Calculated properties

bare TiN(100), surface Ti atom (bonded to 5 N, and to Ga of the adsorbate; 0.1 Å below the adsorbate-free surface's top heavy atom) beside the adsorbed product of the step GaEt3 → GaEt2* + Et*, coverage 0.86 per nm² / RPBE ΔSCF on r²SCAN+rVV10 geometries (remark: its lab check passed, but had no case like this; the product may have lower forms) / Ti 2p3/2 binding energy shift relative to the substrate peak: -0.16 eV